crystal  case  functional  remark  result
amorphous HfO2 with 6.7 F per nm²  etch step *HfF4 + *O + HF(g) + H2O(g) → *HfF4-F + *O-H + H2O(g) (HF splitting its H-F bond over HfF4 and O, with H2O as the proton's relay), at a site where one Hf atom starts bonded to O at 1.96, O at 2.03, O at 2.03, F at 2.16, F at 2.18, F at 2.25, F at 2.43 Å, 1.19 nm² cell  r2SCAN+rVV10  one patch of a glass that a learned potential made; one site of one small amorphous model; the saddle covers only a later part of the step; the surface is metastable, as it has a lower form  TS Bader partial charge on the reacting Hf atom 2.76 e; TS Bader partial charge on the reacting F atom -0.74 e
hydroxylated α-cristobalite SiO2(101) with 4.9 single silanols per nm²  reaction O-HfBr3* + H2O → O-HfBr2(OH)* + HBr (co-reactant's ligand exchange; following O-H* + HfBr4 → O-HfBr3* + HBr; the grafted Hf is bonded to one O and one OH of the surface), surface cell area 1.63 nm²  r2SCAN+rVV10  -  QTAIM (Bader) charge of the reacting Hf atom at the transition state 2.54 e; QTAIM (Bader) charge of the reacting Br atom at the transition state -0.19 e; QTAIM (Bader) charge of the reacting O atom at the transition state -1.28 e; QTAIM (Bader) charge of the reacting H atom at the transition state 0.20 e
Ru (0001), bare  reaction HfCl4 → HfCl3* + Cl* at a full inhibitor layer of pivalic acid (bound by tBuCOOH → C5H9O2* + ½ H2; 3.8 per nm²), less one molecule per cell,, 1.57 nm² surface unit cell  r2SCAN+rVV10  the inhibitors move aside, over an unknown barrier  partial charge of the reacting Hf atom at the transition state from Bader analysis 2.16 e; partial charge of the reacting Cl atom at the transition state from Bader analysis -0.54 e